Fe2(HPO3)3 in P63/m
functional: r2SCAN+U
spacing between the uppermost valence band and the next one of like spin: 0.00 eV

Cd₄MgCa in No. 12
functional: DFT-r2SCAN
Ca 3d PDOS at EF (states/eV/Ca atom): 0.70
Cd 4d PDOS at EF (states/eV/Cd atom): 0.006

Y₂Cl₃ in No. 12
functional: r2SCAN+rVV10
m*_DOS (electrons): 2.9 mₑ
effective conduction band density of states (300 K): 1.2e+20 cm^-3
CB1–CB2 separation: 0.10 eV
hole eff. mass: 3.7 mₑ
hole DOS mass mdh: 7.2 mₑ
valence band effective density of states Nv at 300 K: 4.8e+20 cm^-3

BiAgO₃ in No. 12
functional: DFT-r2SCAN
average Bader charge of Ag: 0.73 e
average Bader charge of Bi: 2.51 e
average Bader charge of O: -1.08 e

GeF₂ in No. 19
functional: r2SCAN+rVV10
b-axis hole effective mass: 2.0 mₑ
hole effective mass along the c axis: 2.0 mₑ
hole effective mass along a: 4.2 mₑ

AuPd₂Ca₆N in No. 14
functional: DFT-r2SCAN
nearest-neighbour bond length d(Ca–N): 2.40 Å
nearest-neighbour bond length d(Ca–Pd): 2.90 Å
nearest-neighbour bond length d(Ca–Au): 2.92 Å

Mg5Rh4Zn in P4/mmm
functional: DFT-r2SCAN
4d-projected electron count per Rh site in the occupied bands: 8.9
band center ε_4d − EF of occupied Rh states: -1.85 eV
3d-projected electron count per Zn site in the occupied bands: 10
band center ε_3d − EF of occupied Zn states: -7.66 eV

Hg₄SrF₁₀ in No. 87
functional: DFT-HSE06
calculated Eg^dir: 3.49 eV
calculated energy gap including spin-orbit interaction: 3.20 eV
calculated minimum direct band gap with spin-orbit coupling: 3.20 eV

CaGe₇N₁₀ in No. 7
functional: DFT-r2SCAN
average Bader charge of Ca: 1.62 e
average Bader charge of Ge: 2.15 e
average Bader charge of N: -1.67 e

Rh₃Ta₂Ti in No. 65
functional: DFT-r2SCAN
average volume per atom: 15.3 Å³/atom

LaAg₂LiCl₆ in No. 146
functional: r2SCAN+rVV10
m* of holes parallel to the (001) plane: 3.0 mₑ
hole effective mass along the c axis: 1.8 mₑ

W₂CuTmO₈ in No. 13
functional: DFT-r2SCAN
shear modulus: 42.3 GPa
Young modulus: 113 GPa
ν: 0.34
D_calc: 8.45 g/cm³
bulk modulus under hydrostatic loading: 105 GPa
universal anisotropy: 1.6

GaPH₄Cl₄ in No. 88
functional: r2SCAN+rVV10
nearest-neighbour bond length d(P–H): 1.39 Å
nearest-neighbour bond length d(Ga–Cl): 2.18 Å

CaTlIO₆ in No. 163
functional: DFT-r2SCAN
average volume per atom: 14.0 Å³/atom

Fe₂RbS₃ in No. 63
functional: r2SCAN + spin-orbit coupling
iron orbital moment m_orb for the [0.02 1 0] spin direction: 0.032 μ_B
Fe orbital magnetic moment (spin quantization axis along c): 0.038 μ_B

BaSiTeO₆ in No. 149
functional: DFT-r2SCAN
me*: 0.59 mₑ